Calculations on Hf2ZrRh3 (space group P4/mmm) with r2SCAN meta-GGA yield a cell volume per atom of 17.4 Å^3/atom. Calculations on Ca3Au2In3 (space group P-62m) with r2SCAN meta-GGA yield a cell volume per atom of 25.4 Å^3/atom. With r2SCAN meta-GGA, we obtain for Pd8AuSb2 (space group C2/m) a cell volume per atom of 16.4 Å^3/atom. Calculations on Rb2LiLaBr6 (space group P21/c) with r²SCAN+rVV10 yield a cell volume per atom of 33.5 Å^3/atom. Calculations on Mg8InGa2 (space group C2/m) with r2SCAN meta-GGA yield a cell volume per atom of 21.1 Å^3/atom. With r2SCAN meta-GGA, we obtain for BaPd3Te2 (space group C2/m) a cell volume per atom of 24.5 Å^3/atom. Calculations on K2CrHf2Se6 (space group C2/m) with r²SCAN+rVV10 yield a cell volume per atom of 26.8 Å^3/atom. With r2SCAN meta-GGA, we obtain for Lu5Ni2In4 (space group Pbam) a cell volume per atom of 21.8 Å^3/atom. With r2SCAN meta-GGA, we obtain for Ca2PtO4 (space group Imma) a cell volume per atom of 14.1 Å^3/atom. Calculations on K2Na2ThSe4 (space group C2/m) with r²SCAN+rVV10 yield a cell volume per atom of 33.0 Å^3/atom. With r²SCAN+rVV10, we obtain for MgHg3S4 (space group P-43m) a cell volume per atom of 24.8 Å^3/atom. Calculations on BaGa(PO4)2 (space group P-3) with r2SCAN meta-GGA yield a cell volume per atom of 13.2 Å^3/atom. Calculations on Y6Mg2C (space group C2/m) with r2SCAN meta-GGA yield a cell volume per atom of 27.7 Å^3/atom. With r2SCAN meta-GGA, we obtain for ScPuS3 (space group Pnma) a cell volume per atom of 21.9 Å^3/atom. Calculations on LaCo4Cu (space group P-6m2) with r2SCAN meta-GGA yield a cell volume per atom of 14.6 Å^3/atom. With r²SCAN+U, we obtain for NiP2O7 (space group R-3) a cell volume per atom of 11.6 Å^3/atom.